Simulation summary

Formula, Symmetry, System, Functional, Remark, Result
rhombohedral RbTlBa₂Br₆, #146, -, WC, -, electron band mass 1.21 m₀
trigonal InAuNiSn, #156, -, DFT-PBEsol, -, V/N 19 Å3/atom
cubic LaSc₃S₄, #221, (001)-plane biaxial strain: -1.5%, MACE-MPA-0 (machine-learned potential), -, lowest zone-centre optic mode frequency (negative when imaginary) 58.03 1/cm
monoclinic ScIn₂AlO₆, #12, -, DFT-r2SCAN, -, formation energy from the elements -2.6 eV atom⁻¹
trigonal MgTlO₆I, #149, under 16 GPa pressure, DFT-HSE06, -, volumetric strain -9.033 %
monoclinic In₃Ga₃Sb₂P₄, #8, (001)-plane biaxial strain: -0.8%, DFT-PBEsol, -, energy difference ΔE with respect to the unstrained lattice 1.142 meV per atom; ⟨σ_∥⟩ (tension positive) -0.918 GPa
trigonal HfZr₃Ti₂N₆, #164, -, vdW-DF-cx, -, density of states within about 0.4 eV of the Fermi energy 0.363 states/eV per atom
orthorhombic Pb₂Nb₂O₇, #36, -, r²SCAN+rVV10, -, orientationally averaged effective hole mass (harmonic average) 1.568 m₀
orthorhombic FeCo, #38, -, MACE-MPA-0 (machine-learned potential), -, "highest Γ-point phonon frequency of the simulation cell 214.4 1/cm; mixing enthalpy (reference states: Co and Fe, both in space group P63/mmc) 1.286 meV per atom"
monoclinic InAlBP₃, #8, -, DFT-HSE06, -, calculated smallest valence-to-conduction band gap at the same k-point 1.441 eV
Al5Sb3As2, Cm, +1.5% biaxial strain in the (001) plane, DFT-r2SCAN, -, V/N 27 Å3/atom
rhombohedral ZnAlSbTe, #160, -, DFT-HSE06, -, formation energy from the elements -0.4 eV atom⁻¹
Ba2STe, R-3m, -, DFT-r2SCAN, -, lattice parameter along the a axis 4.751 Å; unit cell dimension c 23.46 Å; calculated density 4.719 g cm⁻³; mean distance to the closest neighbouring atom 3.320 Å; shortest Ba–X distance (X any atom) 3.268 Å
Ca2Ti2SnSiO10, C2, +1.5% biaxial strain in the (010) plane, DFT-PBEsol, -, energy difference ΔE with respect to the unstrained lattice 3.118 meV per atom; ⟨σ_∥⟩ (tension positive) 2.648 GPa
hexagonal Pt₂Te, #194, -, DFT-PBEsol, -, formation energy from the elements -0.2 eV atom⁻¹
orthorhombic ordered Sc₀.₂₅Al₀.₇₅N, #38, (010)-plane biaxial strain: +2%, DFT-PBEsol, -, "lowest zone-centre optic mode frequency (negative when imaginary) 170.7 1/cm; average lattice thermal conductivity at 300 K 70.48 W/(m·K); κ_l,avg (300 K, no isotope scattering) 70.53 W/(m·K)"
tetragonal ScCoSi, #129, -, HISS, -, calculated bandgap 0.0 eV
AlAsO4, I-4, on the lattice of AlPO4, DFT-r2SCAN, -, calculated bandgap 5.3 eV
Zr5SiN8, R-3m, -, PBE0, -, V/N 13 Å3/atom
monoclinic AgIn₄, #12, -, DFT-PBEsol, -, mean bond length between the In site and its 12 nearest neighbours 3.240 Å
trigonal Sr₃NbSn₂O₉, #164, -, HISS, "doubtful: the run may have ended in a false, metastable or unconverged electronic or spin state; without LO-TO splitting", highest-frequency Γ mode without LO–TO splitting 867 1/cm
hexagonal MoNb₄N₅, #187, -, LDA (VWN), -, density of states within about 0.2 eV of the Fermi energy 0.235 states/eV per atom
hexagonal ordered Zn₀.₂₅Mg₀.₇₅, #187, -, PET-OMAD-S (machine-learned potential), -, formation energy from the elements 0.0 eV atom⁻¹
trigonal MgZn₂Se₃, #156, -, DFT-PBEsol, -, elastic stiffness constant C13 36.64 GPa; elastic stiffness constant C33 102.8 GPa; elastic stiffness constant C44 17.72 GPa; Voigt-Reuss-Hill Poisson ratio ν_VRH 0.331; polycrystalline longitudinal sound velocity 4.367 km/s; transverse acoustic velocity v_T in polycrystalline form 2.197 km/s